We ran r²SCAN on an H atom (neighbours Zn at 1.71 Å (which has 3 O), Zn at 1.73 Å (4 O); nearest O at 2.89 and 2.97 Å) at an O vacancy holding one H (charge 0; as H on metal; the missing O was bonded to 2 In and 2 Zn; nearest metals Zn at 1.8 Å, Zn at 2.0 Å, Ga at 3.3 Å, In at 3.3 Å and In at 3.4 Å) in InGaZnO4 (amorphous, low density, 5.24 g/cm³) (remark: a learned potential made the glass; it may ionize in a larger cell; this form is never the stable one in HSE06) and found that its s-projected atomic spin population (PAW sphere) is 0.004 electrons.